First-principles data

| crystal | space group | theory | result |
|---|---|---|---|
| Fe₆GaMn | P6̄m2, no. 187 | r2SCAN | average atomic basin volume of manganese from Bader analysis 11.6 Å³; average atomic basin volume of iron from Bader analysis 12.0 Å³; average atomic basin volume of gallium from Bader analysis 13.3 Å³ |
| Mn₂NZn | C2/m, no. 12 | r2SCAN | average atomic basin volume of manganese from Bader analysis 10.7 Å³; average atomic basin volume of zinc from Bader analysis 16.2 Å³; average atomic basin volume of nitrogen from Bader analysis 10.0 Å³ |
| Ba₂GeTe₄ | Ama2, no. 40 | r²SCAN+rVV10 | average atomic basin volume of barium from Bader analysis 29.6 Å³; average atomic basin volume of germanium from Bader analysis 19.8 Å³; average atomic basin volume of tellurium from Bader analysis 47.7 Å³ |
| AuIn₂ | C2/m, no. 12 | r2SCAN | average atomic basin volume of gold from Bader analysis 24.7 Å³; average atomic basin volume of indium from Bader analysis 22.2 Å³ |
| GaMn₅Se₈ | F4̄3m, no. 216 | r2SCAN | average atomic basin volume of manganese from Bader analysis 12.2 Å³; average atomic basin volume of gallium from Bader analysis 15.9 Å³; average atomic basin volume of selenium from Bader analysis 29.2 Å³ |
| Ge₃ScTe₆ | P2₁/m, no. 11 | r²SCAN+rVV10 | average atomic basin volume of scandium from Bader analysis 12.2 Å³; average atomic basin volume of germanium from Bader analysis 21.4 Å³; average atomic basin volume of tellurium from Bader analysis 35.9 Å³ |
| GeNi₂Pt₈ | C2/m, no. 12 | r2SCAN | average atomic basin volume of nickel from Bader analysis 9.9 Å³; average atomic basin volume of platinum from Bader analysis 16.2 Å³; average atomic basin volume of germanium from Bader analysis 11.6 Å³ |
| Ba₃In₂Pd₄ | C2/m, no. 12 | r2SCAN | average atomic basin volume of barium from Bader analysis 27.3 Å³; average atomic basin volume of palladium from Bader analysis 28.1 Å³; average atomic basin volume of indium from Bader analysis 25.2 Å³ |
| Ho(SeO3)F | P21/c | r2SCAN | average atomic basin volume of holmium from Bader analysis 12.6 Å³; average atomic basin volume of selenium from Bader analysis 13.4 Å³; average atomic basin volume of oxygen from Bader analysis 13.6 Å³; average atomic basin volume of fluorine from Bader analysis 12.5 Å³ |
| Co₂LaSi₂Sr | P4mm, no. 99 | r2SCAN | average atomic basin volume of strontium from Bader analysis 23.8 Å³; average atomic basin volume of lanthanum from Bader analysis 34.1 Å³; average atomic basin volume of cobalt from Bader analysis 14.2 Å³; average atomic basin volume of silicon from Bader analysis 23.7 Å³ |
| CuZn₅ | Cm, no. 8 | r2SCAN | average atomic basin volume of copper from Bader analysis 13.1 Å³; average atomic basin volume of zinc from Bader analysis 13.5 Å³ |
| As₂Ba₂OZn₂ | C2/m, no. 12 | r2SCAN | average atomic basin volume of barium from Bader analysis 26.1 Å³; average atomic basin volume of zinc from Bader analysis 14.1 Å³; average atomic basin volume of arsenic from Bader analysis 32.2 Å³; average atomic basin volume of oxygen from Bader analysis 14.6 Å³ |
| Cu₂Pt₃Sc₂ | C2/m, no. 12 | r2SCAN | average atomic basin volume of scandium from Bader analysis 9.8 Å³; average atomic basin volume of platinum from Bader analysis 21.8 Å³; average atomic basin volume of copper from Bader analysis 13.2 Å³ |
| Hf3Zr2Pt3 | P63/mcm | r2SCAN | average atomic basin volume of hafnium from Bader analysis 16.1 Å³; average atomic basin volume of zirconium from Bader analysis 13.5 Å³; average atomic basin volume of platinum from Bader analysis 26.8 Å³ |
| Ba₃In₂Rh₂ | Pbcm, no. 57 | r2SCAN | average atomic basin volume of barium from Bader analysis 29.8 Å³; average atomic basin volume of rhodium from Bader analysis 28.8 Å³; average atomic basin volume of indium from Bader analysis 32.9 Å³ |
| Nb2PtAu | Cmmm | r2SCAN | average atomic basin volume of niobium from Bader analysis 13.9 Å³; average atomic basin volume of platinum from Bader analysis 19.8 Å³; average atomic basin volume of gold from Bader analysis 19.2 Å³ |
| MnNpSe3 | Cmcm | r2SCAN | average atomic basin volume of manganese from Bader analysis 12.1 Å³; average atomic basin volume of neptunium from Bader analysis 20.2 Å³; average atomic basin volume of selenium from Bader analysis 27.6 Å³ |
| B2 CoTi | - | r2SCAN | average atomic basin volume of titanium from Bader analysis 9.9 Å³; average atomic basin volume of cobalt from Bader analysis 16.8 Å³ |
| Zr2MnIr3 | R-3m | r2SCAN | average atomic basin volume of zirconium from Bader analysis 13.6 Å³; average atomic basin volume of manganese from Bader analysis 10.9 Å³; average atomic basin volume of iridium from Bader analysis 20.3 Å³ |
| CoPt5Cu4 | P4/mmm | r2SCAN | average atomic basin volume of cobalt from Bader analysis 9.8 Å³; average atomic basin volume of platinum from Bader analysis 16.9 Å³; average atomic basin volume of copper from Bader analysis 10.1 Å³ |
| Sc3Ni6Zn2 | Im-3m | r2SCAN | average atomic basin volume of scandium from Bader analysis 13.3 Å³; average atomic basin volume of nickel from Bader analysis 13.8 Å³; average atomic basin volume of zinc from Bader analysis 16.6 Å³ |
| IrNi | R3̄m, no. 166 | r2SCAN | average atomic basin volume of nickel from Bader analysis 11.0 Å³; average atomic basin volume of iridium from Bader analysis 14.4 Å³ |
| MgScSi | I4/mmm, no. 139 | r2SCAN | average atomic basin volume of scandium from Bader analysis 12.5 Å³; average atomic basin volume of magnesium from Bader analysis 6.6 Å³; average atomic basin volume of silicon from Bader analysis 35.9 Å³ |
| C₈H₈BrNO₂ | P2₁/c, no. 14 | r²SCAN+rVV10 | average atomic basin volume of carbon from Bader analysis 9.1 Å³; average atomic basin volume of hydrogen from Bader analysis 6.2 Å³; average atomic basin volume of oxygen from Bader analysis 15.9 Å³; average atomic basin volume of nitrogen from Bader analysis 16.1 Å³; average atomic basin volume of bromine from Bader analysis 32.6 Å³ |
| Bi₂MnO₆Sc | C2/c, no. 15 | r²SCAN+U | average atomic basin volume of bismuth from Bader analysis 18.6 Å³; average atomic basin volume of manganese from Bader analysis 8.1 Å³; average atomic basin volume of scandium from Bader analysis 8.4 Å³; average atomic basin volume of oxygen from Bader analysis 12.8 Å³ |
| Nb3Ir2Se10 | P-1 | r²SCAN+rVV10 | average atomic basin volume of iridium from Bader analysis 17.1 Å³; average atomic basin volume of niobium from Bader analysis 13.1 Å³; average atomic basin volume of selenium from Bader analysis 25.8 Å³ |
| Au₂BaSi | Pm, no. 6 | r2SCAN | average atomic basin volume of barium from Bader analysis 28.6 Å³; average atomic basin volume of gold from Bader analysis 30.5 Å³; average atomic basin volume of silicon from Bader analysis 21.6 Å³ |
| Ca₃Pd₂Zn₂ | Pbcm, no. 57 | r2SCAN | average atomic basin volume of calcium from Bader analysis 15.4 Å³; average atomic basin volume of palladium from Bader analysis 29.7 Å³; average atomic basin volume of zinc from Bader analysis 26.1 Å³ |
| Ru₄Ta₃Zn | P4/mmm, no. 123 | r2SCAN | average atomic basin volume of tantalum from Bader analysis 13.0 Å³; average atomic basin volume of ruthenium from Bader analysis 17.6 Å³; average atomic basin volume of zinc from Bader analysis 11.3 Å³ |
| BiCmV₂O₈ | I4̄m2, no. 119 | r2SCAN | average atomic basin volume of bismuth from Bader analysis 16.2 Å³; average QTAIM atomic volume of Cm 16.4 Å³; average atomic basin volume of vanadium from Bader analysis 7.5 Å³; average atomic basin volume of oxygen from Bader analysis 15.5 Å³ |
| MgPdPt | Pnma, no. 62 | r2SCAN | average atomic basin volume of magnesium from Bader analysis 5.3 Å³; average atomic basin volume of palladium from Bader analysis 18.9 Å³; average atomic basin volume of platinum from Bader analysis 22.3 Å³ |
| Ag₂Mg₆Rh | P3̄m1, no. 164 | r2SCAN | average atomic basin volume of magnesium from Bader analysis 8.1 Å³; average atomic basin volume of rhodium from Bader analysis 33.1 Å³; average atomic basin volume of silver from Bader analysis 41.6 Å³ |